When a monoclinic ordered Rb0.5K0.5N2(010) slab (C2/m) (4.4 Å thin film) is calculated with HSE06 (remark: doubtful: it includes the strain energy of another functional's geometry), the surface energy is 0.2 J/m2. We ran r2SCAN on a cubic CaInF6(001) slab (Fm-3m) (4.3 Å thin film) and found that its surface energy is 0.3 J/m2. When the (10-10) surface of Y3RhIn2Al3 (P-62m) (18.5 Å film) is calculated with PBEsol, the surface energy is 1.3 J/m2. When a monoclinic Y2CoSi2(010) slab (C2/m) (6.1 Å thin film) is calculated with PBEsol, the surface energy is 1.9 J/m2. We ran optPBE-vdW on an orthorhombic Nb2B3(001) slab (Cmcm) (6.2 Å thin film) (remark: doubtful: it includes the strain energy of another functional's geometry) and found that its surface energy is 3.1 J/m2. We ran HISS on the (110) surface of FeCo2Ni (P4mm) (7.0 Å film) (remark: doubtful: it includes the strain energy of another functional's geometry) and found that its surface energy is 1.5 J/m2. When a monoclinic SrH2PbO2Br2(010) slab (Cm) (8.1 Å thin film) is calculated with HSE06, the surface energy is 0.3 J/m2. We ran HSE06 on a tetragonal BaMg2Si2(100) slab (I4/mmm) (11.5 Å thin film) (remark: doubtful: it includes the strain energy of another functional's geometry) and found that its surface energy is 1.0 J/m2. When a monoclinic Y6AsSe5(010) slab (C2/m) (18.1 Å thin film) is calculated with PBEsol, the surface energy is 1.0 J/m2. When a rhombohedral HfTeH2(11-20) slab (R3m) (7.1 Å thin film) is calculated with SevenNet-l3i5 (machine-learned potential), the surface energy is 0.4 J/m2. When a NiAs-type IrSb(11-20) slab (8.0 Å thin film) is calculated with PBEsol, the surface energy is 1.2 J/m2. We ran HSE03 on the (110) surface of ScAgZn2 (F-43m) (11.3 Å film) (remark: doubtful: it includes the strain energy of another functional's geometry) and found that its surface energy is 1.2 J/m2.